First-principles data

Zr3ZnN (space group Cmcm), (110) surface, 12.7 Å film | vdW-DF-cx | workfunction 2.44 eV